Relaxed structures from a DFT study of these cases:
- C on O's site with added H near the interface of amorphous Al2O3 on amorphous InGa3Zn2O8
- C on O's site near the interface of amorphous Al2O3 on amorphous InGa3Zn2O8

They can include metastable forms and reference structures, such as a clean host or a free molecule. Learned potentials proposed many of the starting structures, and made any amorphous part.

A periodic cell (Al52CGa30HIn10O157Zn20, charge +7), relaxed in r2SCAN:
271
Lattice="11 0 0 0 11 0 0 0 25.3497" pbc="T T T"
Ga 8.216 3.834 0.234
O 7.768 9.39 0.215
O 0.246 9.876 0.289
In 2.445 3.862 0.426
O 5.416 7.114 0.402
Zn 7.182 0.258 0.577
Zn 3.565 0.707 0.721
Ga 5.481 5.216 0.933
Ga 9.515 9.13 0.885
Ga 3.401 7.266 0.976
O 8.803 5.45 1.053
O 5.86 3.246 1.22
O 3.622 5.406 1.192
In 10.875 6.167 1.203
O 1.487 7.68 1.192
O 2.998 2.317 1.733
O 8.939 2.86 1.671
Zn 10.882 2.858 1.722
O 0.346 0.994 1.773
Zn 1.467 9.611 1.845
O 3.227 10.285 1.96
O 8.992 10.502 2.16
O 6.266 0.431 2.301
O 9.796 7.775 2.257
O 0.605 4.496 2.42
Zn 8.169 6.512 2.586
Ga 6.184 2.199 2.668
O 6.006 5.579 2.742
O 3.959 7.838 2.751
O 7.134 8.098 2.913
Ga 10.299 0.333 3.13
Zn 8.681 3.961 3.173
Ga 5.609 7.304 3.419
Ga 2.954 2.026 3.494
Ga 3.973 9.914 3.547
In 7.349 10.062 3.476
O 0.394 9.78 3.552
O 4.747 2.641 3.91
Zn 4.772 4.68 3.891
Ga 10.597 8.066 3.874
O 7.407 2.653 3.999
O 0.898 6.788 3.988
Ga 1.158 4.867 4.119
O 8.749 5.501 4.22
Zn 2.776 7.159 4.258
O 10.258 1.7 4.424
O 3.045 0.446 4.461
O 5.529 9.773 4.516
O 1.821 2.906 4.645
O 3.069 5.232 4.603
Zn 1.596 10.053 4.977
O 8.664 10.789 4.951
O 3.126 8.891 5.052
Ga 8.493 1.691 5.205
O 5.313 7.143 5.27
Ga 5.677 2.633 5.562
O 9.982 8.211 5.576
O 5.963 4.431 5.657
Zn 0.566 1.772 5.816
O 0.666 4.89 5.941
O 6.773 1.269 6.033
Ga 4.792 8.802 6.007
In 7.947 5.224 6.127
In 2.573 3.976 6.408
Zn 3.171 0.744 6.468
O 8.781 3.065 6.545
Zn 10.943 6.718 6.476
Zn 5.007 5.844 6.696
In 9.183 9.717 6.689
O 1.309 10.874 6.681
O 4.219 2.411 6.839
O 4.625 10.527 7.05
O 1.459 7.727 7.12
Zn 10.419 4.12 7.224
O 7.199 9.344 7.264
Ga 6.431 10.999 7.264
O 1.333 2.566 7.426
O 9.478 5.825 7.39
O 3.47 5.237 7.767
O 6.627 5.946 7.815
O 4.587 8.112 7.802
Ga 1.221 9.385 7.818
O 9.251 0.411 8.004
Zn 2.877 7.142 8.214
In 8.432 2.282 8.527
O 10.473 9.198 8.525
O 6.459 1.278 8.68
Ga 4.751 2.086 8.671
In 6.533 7.933 8.781
Ga 4.181 9.936 8.835
O 10.255 3.355 9.076
Ga 0.92 2.572 9.243
O 2.438 9.427 9.182
O 3.643 0.798 9.264
Ga 6.396 4.94 9.376
O 4.976 3.707 9.468
O 7.782 3.868 9.724
Ga 3.441 4.69 9.704
Ga 10.05 10.856 9.652
O 5.731 9.705 9.837
O 0.609 0.869 9.916
O 8.259 7.532 9.866
Ga 10.015 7.926 9.868
O 3.062 6.521 10.03
O 1.851 3.892 10.137
Zn 6.729 0.335 10.448
O 5.849 6.402 10.375
O 10.849 6.386 10.41
Zn 2.239 0.026 10.471
O 8.686 0.953 10.55
In 9.515 4.743 10.57
O 10.099 9.449 11.033
In 1.594 5.846 11.503
Ga 4.337 6.825 11.52
Zn 7.436 7.024 11.577
O 3.769 4.977 11.834
O 5.7 0.939 11.931
Ga 9.378 1.746 12.044
O 3.038 10.207 11.965
O 10.246 3.332 12.076
O 8.26 5.357 12.137
O 5.503 8.075 12.341
Zn 4.943 10.146 12.271
O 2.797 7.302 12.537
O 10.789 0.625 12.664
Ga 9.799 9.063 12.816
O 8.216 8.205 13.014
Ga 2.214 8.97 12.988
O 0.454 5.46 13.233
O 0.432 8.3 13.316
Ga 6.333 1.743 13.416
Zn 4.555 4.386 13.407
C 0.731 0.904 13.484
O 8.231 1.392 13.487
O 6.335 3.604 13.455
Al 7.862 4.553 13.625
Al 10.878 3.857 13.744
O 1 2.118 13.844
Ga 6.571 8.431 13.825
O 6.155 10.197 14.008
O 1.338 10.903 13.984
Al 0.508 6.837 14.377
O 9.264 3.848 14.534
O 9.769 10.029 14.605
H 10.739 10.178 14.637
O 3.064 9.087 14.707
O 7.369 5.814 14.759
Ga 9.06 0.809 15.046
O 4.191 5.688 14.955
O 5.486 1.52 15.133
O 1.993 6.654 15.263
Al 3.647 7.476 15.281
O 5.635 7.655 15.258
O 3.184 3.342 15.393
O 0.76 4.06 15.44
O 10.201 7.104 15.533
Al 2.129 10.289 15.64
Al 6.071 10.914 15.597
Al 2.463 4.975 15.718
Al 5.817 5.811 15.714
Al 1.514 2.433 15.769
O 10.367 1.779 15.908
Al 8.553 6.478 15.964
O 2.36 0.946 16.08
O 8.207 8.29 16.144
O 7.762 0.155 16.153
Al 4.654 2.723 16.207
O 0.603 9.528 16.22
Al 9.949 8.791 16.266
Al 9.595 3.401 16.371
O 5.732 4.148 16.487
O 5.459 9.719 16.698
Al 6.581 8.287 16.837
O 8.833 4.988 16.895
O 7.953 2.654 16.984
O 3.867 7.568 17.128
O 6.749 6.413 17.18
Al 7.235 4.206 17.426
O 2.776 10.057 17.424
O 2.484 5.135 17.501
Al 7.82 1.062 17.709
O 4.289 1.937 17.727
O 1.49 2.536 17.709
Al 4.205 9.185 17.801
Al 2.653 1.025 17.958
Al 1.085 9.496 17.985
O 10.242 3.364 18.144
Al 2.748 6.727 18.244
O 10.164 9.002 18.211
O 1.367 7.808 18.34
Al 1.191 4.22 18.416
O 6.405 0.452 18.482
O 9.347 0.707 18.495
Al 10.873 1.726 18.523
O 0.911 0.184 18.554
O 0.101 5.597 18.578
O 6.824 8.488 18.572
Al 9.439 4.913 18.977
O 8.973 6.73 19.007
Al 7.228 6.757 18.977
Al 10.717 7.277 19.036
O 7.491 4.618 19.105
Al 5.067 1.413 19.325
Al 9.445 10.19 19.431
O 4.574 9.283 19.492
O 3.328 0.765 19.672
Al 6.34 9.874 19.711
O 3.48 6.634 19.838
O 1.897 4.162 20.097
O 5.983 6.283 20.115
O 0.457 1.871 20.221
O 5.978 2.724 20.211
O 7.989 10.176 20.329
Al 0.995 0.135 20.481
Al 6.154 4.518 20.548
O 1.989 9.633 20.459
O 5.576 0.287 20.748
O 9.799 4.638 20.699
O 0.107 7.375 20.747
Al 3.708 10.252 20.812
O 10.469 10.283 20.803
Al 2.946 5.366 20.915
Al 4.965 7.496 20.962
Al 1.288 2.954 21.279
O 6.278 8.716 21.298
O 4.385 4.46 21.434
Al 1.655 8.108 21.527
Al 6.626 1.605 21.573
Al 0.056 5.73 21.628
O 3.58 8.428 21.813
O 8.274 2.319 21.959
O 7.179 4.81 22.029
O 1.838 6.246 21.967
Al 7.639 9.604 21.98
Al 8.844 4.15 22.134
O 1.023 0.374 22.268
O 2.662 2.388 22.275
O 0.468 3.974 22.421
Al 10.629 10.177 22.629
O 3.847 10.897 22.577
Al 4.14 3.238 22.678
O 7.096 0.119 22.842
O 5.09 6.685 22.767
O 9.115 9.03 22.761
O 5.591 2.255 22.897
O 9.764 5.902 22.864
O 0.824 8.813 23.032
Al 2.448 0.8 23.104
Al 6.516 5.809 23.336
Al 4.183 8.065 23.448
Al 5.379 10.925 23.507
Al 8.67 1.644 23.57
Al 9.248 7.418 23.555
O 10.015 0.515 23.928
O 9.269 3.539 23.928
O 7.53 7.14 23.95
O 5.437 9.205 24.04
Al 0.023 3.954 24.095
O 4.042 3.435 24.439
O 2.896 8.001 24.618
O 6.528 4.611 24.71
O 2.117 0.539 24.771
Al 5.711 2.612 24.789
Al 1.058 8.361 24.77
O 7.517 1.982 24.9
O 5.216 0.823 25.04
O 0.898 5.162 25.017
O 10.268 7.691 24.982
Al 6.577 8.229 25.009
O 0.559 2.608 25.119
Al 0.406 0.744 25.282

A periodic cell (Al52CGa30HIn10O157Zn20, charge +7), relaxed in r2SCAN:
271
Lattice="11 0 0 0 11 0 0 0 25.3497" pbc="T T T"
Ga 8.229 3.839 0.238
O 7.779 9.395 0.22
O 0.264 9.882 0.296
In 2.458 3.865 0.434
O 5.427 7.112 0.407
Zn 7.214 0.268 0.595
Zn 3.596 0.72 0.753
Ga 5.492 5.219 0.939
Ga 9.528 9.139 0.886
Ga 3.41 7.264 0.986
O 8.807 5.457 1.057
O 5.876 3.255 1.227
O 3.632 5.406 1.205
In 10.876 6.173 1.215
O 1.496 7.685 1.209
O 8.958 2.868 1.673
Zn 10.9 2.867 1.739
O 0.358 1.003 1.788
O 3.013 2.331 1.752
Zn 1.487 9.62 1.853
O 3.235 10.316 2.006
O 8.997 10.518 2.151
O 6.271 0.443 2.308
O 9.8 7.786 2.261
O 0.598 4.513 2.441
Zn 8.168 6.524 2.586
Ga 6.191 2.211 2.677
O 6.012 5.588 2.749
O 3.956 7.837 2.756
O 7.129 8.11 2.906
Ga 10.3 0.338 3.137
Zn 8.694 3.975 3.169
Ga 5.606 7.314 3.421
Ga 2.963 2.03 3.513
In 7.354 10.068 3.473
O 0.402 9.789 3.554
Ga 3.981 9.963 3.594
O 4.755 2.652 3.917
Zn 4.769 4.69 3.889
Ga 10.601 8.079 3.875
O 7.418 2.672 3.997
O 0.888 6.788 4.042
Ga 1.166 4.863 4.139
O 8.757 5.516 4.214
Zn 2.771 7.175 4.256
O 10.263 1.722 4.42
O 3.049 0.477 4.52
O 5.545 9.79 4.535
O 1.823 2.933 4.637
O 3.075 5.249 4.619
O 8.681 10.803 4.931
Zn 1.606 10.08 4.977
O 3.132 8.903 5.056
Ga 8.498 1.705 5.197
O 5.33 7.158 5.277
Ga 5.684 2.643 5.569
O 9.967 8.22 5.566
O 5.966 4.445 5.653
Zn 0.561 1.806 5.808
O 6.784 1.274 6.024
O 0.676 4.861 5.974
Ga 4.794 8.811 6.016
In 7.929 5.254 6.11
In 2.598 3.977 6.415
Zn 10.949 6.722 6.439
O 8.774 3.08 6.537
Zn 3.096 0.793 6.585
Zn 5.01 5.855 6.695
In 9.18 9.726 6.677
O 1.263 10.847 6.685
O 4.252 2.432 6.852
O 4.606 10.54 7.048
O 1.468 7.701 7.111
Ga 6.412 0.006 7.246
Zn 10.377 4.163 7.221
O 7.198 9.36 7.277
O 1.462 2.463 7.411
O 9.461 5.867 7.358
O 3.489 5.237 7.774
O 6.616 5.955 7.83
O 4.595 8.121 7.811
Ga 1.212 9.357 7.801
O 9.276 0.417 7.977
Zn 2.886 7.138 8.21
In 8.441 2.274 8.507
O 10.465 9.179 8.504
O 6.464 1.275 8.673
Ga 4.765 2.093 8.682
In 6.539 7.941 8.797
Ga 4.174 9.934 8.826
O 10.293 3.345 9.027
O 3.621 0.809 9.229
Ga 0.956 2.553 9.205
O 2.431 9.423 9.165
Ga 6.421 4.946 9.387
O 5.005 3.708 9.49
Ga 10.055 10.84 9.625
O 7.818 3.871 9.703
Ga 3.467 4.69 9.705
O 8.274 7.474 9.837
Ga 10.018 7.91 9.849
O 0.597 0.873 9.913
O 5.715 9.709 9.851
O 3.089 6.526 10.024
O 1.87 3.887 10.102
Zn 6.734 0.34 10.441
O 5.882 6.393 10.428
O 10.859 6.368 10.389
Zn 2.22 0.02 10.455
O 8.685 0.945 10.512
In 9.558 4.707 10.568
O 10.08 9.439 10.999
In 1.604 5.836 11.476
Ga 4.326 6.841 11.526
Zn 7.503 6.927 11.56
O 3.768 4.979 11.827
O 5.628 0.937 11.878
O 3.005 10.194 11.939
Ga 9.394 1.734 11.998
O 10.286 3.298 12.062
O 8.304 5.267 12.158
Zn 4.916 10.12 12.183
O 5.401 8.136 12.357
O 2.771 7.292 12.539
O 10.759 0.606 12.681
Ga 9.785 9.073 12.79
O 8.179 8.149 12.924
Ga 2.181 8.973 12.981
O 0.49 5.386 13.201
O 0.421 8.256 13.254
O 8.149 1.431 13.374
Ga 6.247 1.74 13.365
Zn 4.571 4.422 13.398
C 0.694 0.858 13.517
O 6.315 3.597 13.465
Al 10.905 3.797 13.747
Al 7.875 4.495 13.653
Ga 6.568 8.448 13.767
O 0.935 2.08 13.921
O 6.189 10.226 13.988
O 1.353 10.882 13.96
Al 0.531 6.79 14.289
O 9.571 9.93 14.439
O 9.288 3.754 14.56
O 3.011 9.091 14.721
Ga 8.832 0.541 14.808
O 7.382 5.771 14.773
O 4.198 5.714 14.95
O 5.44 1.521 15.108
O 1.983 6.657 15.245
O 5.665 7.673 15.239
Al 3.642 7.499 15.27
O 3.249 3.366 15.392
O 0.808 4.034 15.432
O 10.171 7.066 15.372
Al 2.023 10.271 15.64
Al 5.99 10.907 15.581
Al 1.684 2.496 15.748
Al 2.494 5.009 15.71
Al 5.827 5.836 15.716
O 10.126 1.584 15.816
Al 9.922 8.823 15.826
Al 8.565 6.468 15.968
O 2.296 0.93 16.097
O 7.673 0.14 16.15
Al 4.699 2.73 16.229
O 8.239 8.267 16.165
O 0.47 9.59 16.26
Al 9.483 3.35 16.392
H 10.415 0.914 16.458
O 5.716 4.178 16.509
O 5.417 9.717 16.697
Al 6.596 8.314 16.833
O 8.819 4.972 16.895
O 7.868 2.651 16.996
O 3.876 7.574 17.113
O 6.751 6.425 17.191
O 2.7 10.041 17.43
Al 7.208 4.233 17.457
O 2.531 5.146 17.495
Al 7.799 1.044 17.7
O 4.27 1.916 17.72
O 1.48 2.56 17.715
Al 4.155 9.199 17.797
Al 2.614 0.999 17.978
Al 0.981 9.48 18.026
O 10.166 3.299 18.12
Al 2.773 6.743 18.246
O 1.379 7.785 18.319
Al 1.264 4.247 18.423
O 6.391 0.451 18.497
O 9.354 0.704 18.473
O 10.237 9.001 18.468
O 0.895 0.223 18.594
O 0.105 5.558 18.58
O 6.846 8.516 18.57
Al 10.859 1.762 18.671
Al 9.444 4.893 18.993
O 8.982 6.697 19.019
Al 7.245 6.794 18.983
O 7.5 4.595 19.131
Al 10.72 7.284 19.05
Al 5.052 1.411 19.337
O 4.567 9.295 19.482
Al 9.455 10.205 19.497
O 3.311 0.765 19.687
Al 6.337 9.889 19.711
O 3.506 6.645 19.84
O 1.944 4.173 20.109
O 6.006 6.293 20.117
O 5.965 2.724 20.22
O 0.477 1.9 20.309
O 7.975 10.223 20.352
Al 1.009 0.145 20.542
O 1.974 9.633 20.485
Al 6.171 4.522 20.552
O 9.827 4.608 20.714
O 5.559 0.289 20.761
O 0.128 7.346 20.764
Al 3.711 10.245 20.831
Al 2.977 5.39 20.933
O 10.44 10.396 20.89
Al 4.983 7.502 20.966
Al 1.344 2.989 21.319
O 6.288 8.724 21.295
O 4.41 4.476 21.45
Al 1.655 8.108 21.545
Al 6.625 1.603 21.578
Al 0.078 5.726 21.649
O 3.595 8.44 21.816
O 8.277 2.319 21.963
O 7.191 4.817 22.036
O 1.872 6.257 21.991
Al 7.645 9.615 21.991
Al 8.849 4.148 22.14
O 1.064 0.371 22.327
O 2.701 2.393 22.301
O 0.521 4.006 22.451
O 3.866 10.894 22.604
Al 4.171 3.257 22.695
Al 10.637 10.198 22.678
O 5.103 6.694 22.771
O 9.118 9.036 22.777
O 7.101 0.125 22.857
O 5.613 2.27 22.911
O 9.775 5.901 22.873
O 0.824 8.81 23.049
Al 2.487 0.811 23.145
Al 6.527 5.815 23.342
Al 4.192 8.071 23.455
Al 5.394 10.921 23.531
Al 8.677 1.647 23.575
Al 9.259 7.422 23.56
O 9.287 3.539 23.927
O 10.023 0.526 23.958
O 7.542 7.141 23.959
Al 0.035 3.967 24.111
O 5.45 9.203 24.053
O 4.062 3.449 24.454
O 2.907 8.004 24.63
O 6.543 4.614 24.714
O 2.145 0.556 24.811
Al 5.729 2.618 24.799
Al 1.068 8.361 24.784
O 7.533 1.989 24.911
O 0.908 5.173 25.038
O 10.277 7.696 24.992
Al 6.59 8.228 25.02
O 5.232 0.831 25.054
O 0.577 2.62 25.131
Al 0.427 0.756 25.302

A periodic cell (Al52CGa30HIn10O157Zn20, charge +7), relaxed in r2SCAN:
271
Lattice="11 0 0 0 11 0 0 0 25.3497" pbc="T T T"
O 7.772 9.392 0.226
Ga 8.223 3.844 0.25
O 0.26 9.879 0.305
In 2.452 3.861 0.45
O 5.417 7.105 0.413
Zn 7.222 0.272 0.594
Zn 3.591 0.714 0.754
Ga 9.522 9.133 0.896
Ga 5.483 5.213 0.953
Ga 3.403 7.26 0.996
O 8.808 5.459 1.061
O 5.864 3.249 1.231
O 3.624 5.403 1.218
In 10.878 6.168 1.22
O 1.491 7.683 1.214
O 8.951 2.866 1.679
Zn 10.892 2.86 1.746
O 0.354 0.998 1.796
O 3.009 2.32 1.757
Zn 1.484 9.617 1.861
O 3.237 10.304 2.004
O 8.994 10.514 2.155
O 6.271 0.433 2.304
O 9.8 7.779 2.269
O 0.611 4.501 2.433
Zn 8.169 6.515 2.598
Ga 6.184 2.2 2.677
O 6.011 5.581 2.758
O 3.955 7.831 2.765
O 7.128 8.1 2.906
Ga 10.299 0.325 3.146
Zn 8.685 3.961 3.185
Ga 5.606 7.308 3.432
Ga 2.963 2.014 3.517
In 7.349 10.06 3.476
O 0.402 9.778 3.559
Ga 3.974 9.94 3.595
O 4.754 2.639 3.92
Zn 4.777 4.679 3.905
Ga 10.608 8.063 3.882
O 7.415 2.652 4
O 0.893 6.77 4.029
Ga 1.171 4.847 4.139
O 8.753 5.504 4.224
Zn 2.773 7.157 4.269
O 10.261 1.71 4.426
O 3.047 0.459 4.522
O 5.54 9.762 4.534
O 1.823 2.92 4.638
O 3.076 5.233 4.627
O 8.687 10.781 4.934
Zn 1.602 10.067 4.987
O 3.126 8.886 5.065
Ga 8.496 1.684 5.203
O 5.325 7.137 5.286
Ga 5.684 2.621 5.571
O 9.992 8.205 5.579
O 5.965 4.424 5.66
Zn 0.562 1.797 5.811
O 6.779 1.244 6.014
O 0.675 4.846 5.972
Ga 4.788 8.789 6.025
In 7.927 5.235 6.123
In 2.598 3.964 6.422
O 8.769 3.06 6.54
Zn 10.956 6.704 6.462
Zn 3.099 0.767 6.593
Zn 5.009 5.833 6.711
In 9.189 9.706 6.685
O 1.274 10.822 6.7
O 4.253 2.408 6.851
O 1.486 7.667 7.133
O 4.612 10.512 7.053
Zn 10.378 4.141 7.219
Ga 6.418 10.979 7.244
O 7.207 9.335 7.284
O 1.462 2.448 7.41
O 9.462 5.846 7.366
O 3.495 5.204 7.793
O 6.62 5.93 7.837
O 4.599 8.095 7.822
Ga 1.223 9.328 7.813
O 9.284 0.398 7.98
Zn 2.895 7.103 8.248
In 8.449 2.253 8.514
O 10.473 9.156 8.506
O 6.472 1.25 8.666
Ga 4.775 2.069 8.674
In 6.545 7.913 8.806
Ga 4.186 9.901 8.836
O 10.297 3.335 9.026
O 3.64 0.782 9.23
Ga 0.954 2.536 9.205
O 2.442 9.393 9.179
Ga 6.425 4.925 9.401
O 5.02 3.674 9.499
Ga 10.062 10.823 9.63
O 7.822 3.848 9.704
Ga 3.484 4.644 9.739
O 8.28 7.443 9.846
O 0.617 0.843 9.888
Ga 10.021 7.896 9.861
O 5.725 9.683 9.864
O 1.881 3.847 10.122
O 3.118 6.475 10.055
Zn 2.241 0.005 10.449
Zn 6.735 0.322 10.437
O 5.887 6.371 10.43
O 10.878 6.353 10.372
O 8.678 0.938 10.507
In 9.542 4.722 10.553
O 10.063 9.428 10.995
In 1.618 5.806 11.471
Ga 4.369 6.755 11.586
Zn 7.495 6.965 11.586
O 5.7 0.911 11.924
O 3.792 4.918 11.882
O 3.057 10.181 11.928
Ga 9.354 1.723 12.005
O 10.246 3.293 12.038
O 8.287 5.286 12.146
Zn 4.971 10.088 12.203
O 5.46 8.08 12.382
O 10.753 0.542 12.542
O 2.795 7.255 12.546
Ga 9.799 9.131 12.812
Ga 2.201 8.939 12.918
O 8.221 8.167 12.964
O 0.459 5.402 13.173
O 0.435 8.266 13.224
C 0.645 0.804 13.409
Ga 6.338 1.719 13.408
O 8.245 1.431 13.479
O 6.319 3.574 13.484
Zn 4.418 4.212 13.518
Al 7.841 4.516 13.637
Al 10.857 3.823 13.692
O 0.823 2.023 13.849
Ga 6.604 8.44 13.809
O 1.317 10.836 13.868
O 6.213 10.213 14.009
Al 0.529 6.803 14.267
O 9.613 10.005 14.472
O 9.276 3.838 14.557
O 3.014 9.067 14.679
O 7.384 5.795 14.774
Ga 9.075 0.687 14.974
O 4.203 5.744 14.984
H 2.987 1.411 15.082
O 5.476 1.497 15.147
O 3.411 3.375 15.167
O 1.968 6.601 15.223
Al 3.612 7.466 15.259
O 5.677 7.682 15.271
O 0.832 4.002 15.372
O 10.182 7.118 15.359
Al 2.021 10.237 15.546
Al 6.11 10.911 15.601
O 2.377 1.031 15.741
Al 2.504 4.916 15.656
Al 5.828 5.846 15.708
Al 1.082 2.308 15.815
Al 9.912 8.867 15.838
Al 8.588 6.494 15.933
O 10.32 1.762 15.954
O 7.781 0.207 16.179
Al 4.733 2.765 16.211
O 8.231 8.281 16.167
O 0.507 9.605 16.224
Al 9.499 3.409 16.391
O 5.748 4.188 16.523
O 5.455 9.742 16.699
Al 6.583 8.301 16.845
O 8.861 5.034 16.916
O 7.928 2.717 17.047
O 3.803 7.643 17.092
O 6.745 6.41 17.215
O 2.72 10.236 17.324
Al 7.232 4.311 17.467
O 2.476 5.109 17.451
O 1.468 2.454 17.643
Al 7.821 1.102 17.73
O 4.237 1.946 17.7
Al 4.126 9.27 17.742
Al 0.96 9.532 17.98
Al 2.647 1.054 18.096
O 10.3 3.401 18.134
Al 2.728 6.738 18.203
O 1.396 7.871 18.329
Al 1.165 4.238 18.384
O 10.216 9.053 18.415
O 6.392 0.496 18.476
O 0.91 0.215 18.613
O 9.327 0.756 18.564
Al 10.838 1.74 18.611
O 0.123 5.654 18.596
O 6.818 8.514 18.579
Al 9.458 4.973 19.006
Al 7.239 6.807 19.005
O 7.53 4.638 19.148
O 8.979 6.761 19.061
Al 10.718 7.356 19.063
Al 5.078 1.444 19.338
O 4.526 9.385 19.426
Al 9.432 10.222 19.506
O 3.332 0.838 19.736
Al 6.309 9.897 19.695
O 3.492 6.626 19.788
O 1.91 4.142 20.056
O 6 6.291 20.133
O 5.993 2.741 20.218
O 0.461 1.896 20.271
O 7.949 10.201 20.348
O 1.991 9.684 20.533
Al 0.97 0.152 20.565
Al 6.178 4.529 20.564
O 9.832 4.641 20.712
O 5.562 0.308 20.751
O 0.12 7.403 20.777
Al 3.722 10.279 20.834
Al 2.95 5.367 20.867
O 10.423 10.37 20.899
Al 4.971 7.466 20.998
Al 1.315 2.983 21.3
O 6.239 8.732 21.284
O 4.388 4.477 21.425
Al 1.66 8.129 21.549
Al 6.628 1.607 21.597
Al 0.071 5.755 21.641
O 3.588 8.415 21.815
O 1.863 6.246 21.943
O 8.284 2.325 21.978
O 7.195 4.821 22.047
Al 7.611 9.609 21.989
Al 8.862 4.165 22.144
O 1.019 0.406 22.343
O 2.681 2.402 22.293
O 0.499 4.002 22.44
O 3.854 10.9 22.605
Al 4.15 3.271 22.691
Al 10.613 10.197 22.695
O 7.065 0.118 22.849
O 5.102 6.681 22.784
O 9.09 9.039 22.783
O 5.605 2.3 22.906
O 9.769 5.915 22.87
Al 2.466 0.82 23.142
O 0.819 8.821 23.059
Al 6.528 5.808 23.36
Al 4.183 8.057 23.462
Al 5.377 10.909 23.542
Al 8.698 1.683 23.595
Al 9.248 7.428 23.569
O 9.291 3.549 23.938
O 10.007 0.524 23.981
O 7.534 7.14 23.972
Al 0.045 3.964 24.111
O 5.436 9.193 24.061
O 4.049 3.456 24.453
O 2.896 7.99 24.631
O 6.54 4.612 24.727
O 2.14 0.55 24.809
Al 5.72 2.623 24.795
Al 1.062 8.362 24.792
O 7.527 1.994 24.912
O 5.223 0.837 25.05
O 0.911 5.175 25.035
O 10.27 7.697 24.997
Al 6.581 8.225 25.035
O 0.575 2.616 25.135
Al 0.424 0.751 25.312
